DFT results

Compound  Space group  Theory  Result
Ni5SnO4(BO3)2  Pnma  r2SCAN+U  rms displacement of Ni along the a axis at 298 K 0.064 angstrom; u_rms(Ni) along b at 298 K 0.067 angstrom; u_rms,∥c(Ni, 298 K) 0.063 angstrom; rms displacement of Sn along the a axis at 298 K 0.052 angstrom; u_rms(Sn) along b at 298 K 0.055 angstrom; u_rms,∥c(Sn, 298 K) 0.059 angstrom
GaO3Sc  #185  r2SCAN  u_rms,∥c(Sc, 298 K) 0.069 angstrom; rms vibrational amplitude of scandium in a direction perpendicular to c at 298 K 0.060 angstrom; u_rms,∥c(Ga, 298 K) 0.055 angstrom; rms vibrational amplitude of gallium in a direction perpendicular to c at 298 K 0.060 angstrom; u_rms,∥c(O, 298 K) 0.067 angstrom; rms vibrational amplitude of oxygen in a direction perpendicular to c at 298 K 0.069 angstrom